Simulation summary

When the Va_{Co}^{×} defect in tetragonal CrCo2Ga [P4/mmm, no. 123] (32-atom supercell) is calculated with r2SCAN, the average displacement of first-nearest-neighbor atoms away from the defect site is -0.013 Å and the largest host-atom relaxation distance is 0.076 Å.
We ran PBEsol on the Va_{N}^{×} defect (site 4 of 5) in orthorhombic Hf3Zr3CN5 [Pmm2, no. 25] (24-atom supercell) and found that its average DOS within approximately ±0.4 eV of the Fermi level is 0.307 states/eV per atom.